formula; space group; case; method; net magnetic moment μ [Bohr magnetons per atom]
TiOsFeAl; F4̄3m, No. 216; under biaxial strain of +3.6% in the (001) plane, other dimensions fixed; HSE12s; 0.75